crystal & symmetry & theory & result \\
\hline
Ba(OH)Cl·2H$_{2}$O & #38 & r²SCAN+rVV10 & theoretical minimum vertical gap between the valence and conduction bands 5.21 eV \\
lithium nitridoborate (Li$_{3}$BN$_{2}$) & #12 & HSE06 & theoretical minimum vertical gap between the valence and conduction bands 5.08 eV \\
Hf(SeO3)2 & P21/c & HSE06 & theoretical minimum vertical gap between the valence and conduction bands 5.39 eV \\
KSrBiF$_{6}$ & #44 & HSE06 & theoretical minimum vertical gap between the valence and conduction bands 6.82 eV; mass per unit volume 5.01 g/cc; energy relative to the most stable decomposition products 4 meV atom⁻¹ \\
Na3Sr2IrO6 & C2/m & r2SCAN & theoretical minimum vertical gap between the valence and conduction bands 0.53 eV \\
CsCuCdTe$_{2}$ & #119 & HSE06 & theoretical minimum vertical gap between the valence and conduction bands 2.06 eV \\
Na2PdS2 & Cmc21 & HSE06 & theoretical minimum vertical gap between the valence and conduction bands 2.60 eV \\
Na$_{3}$Al$_{3}$Sb$_{4}$ & #220 & HSE06 & theoretical minimum vertical gap between the valence and conduction bands 1.17 eV \\